Simulation summary

When the PH3/NiO(100) adsorption system with a bare substrate (molecularly adsorbed at 0.73 per nm²) is calculated with r2SCAN+rVV10 (remark: no Hubbard U), the shortest bond from adsorbate P to surface Ni is 2.30 Å and the largest change in P-H bond length on adsorption is -0.006 Å.